DFT results

compound, symmetry, functional, remark, E_form [eV per atom]
HfTaNbC2, "Imm2, No. 44", DFT-LDA, doubtful: it includes the strain energy of another functional's geometry, -0.74